When Al3Ga3PAs5 (R3) is calculated with GFN1-xTB (tight binding), the volume is 23 Å³ per atom.
We ran DFT-HSE06 on Hf4CuZn3(110) (P4/mmm) (9.1 Å thick) (remark: doubtful: it includes the strain energy of another functional's geometry) and found that its surface energy is 1.9 J/m².
When NaCaClBr2 (Cmcm) is calculated with r²SCAN+D3(BJ), the calculated smallest direct gap is 5.023 eV.
We ran DFT-r2SCAN on SrHOCl(11-20) (P63mc) (10.3 Å thick) and found that its calculated smallest direct gap is 4.952 eV.
When Ga5N2P2As (Imm2) is calculated with DFT-PBEsol, the shear modulus (Hill average) is 59.71 GPa, the Young's modulus (Hill average) is 151.2 GPa, the Poisson's ratio (Hill average) is 0.266, the Vickers hardness (empirical estimate) is 9.017 GPa and the longitudinal speed of sound in a polycrystal is 6.033 km/s.
We ran PET-OMat-S (machine-learned potential) on Rh4Ni (C2/m) and found that its elastic constant C44 is 116.5 GPa, its Poisson's ratio (Hill average) is 0.265, its longitudinal speed of sound in a polycrystal is 5.915 km/s, its transverse speed of sound in a polycrystal is 3.345 km/s and its elastic Debye temperature is 465.2 K.
We ran EV93 on ScBiSb2S6 (Cm) (remark: doubtful) and found that its mean electronic relative permittivity is 11.49 and its long-wavelength refractive index (mean over directions) is 3.390.
We ran DFT-PBEsol on Rb9BaCu2Sb4 (P1) (far pair) (remark: doubtful: the cells may differ in a second way, such as a distortion that only some of them made, so their differences needn't come from the stated change) and found that its interaction energy of the pair (negative for attraction) is -0.923 eV.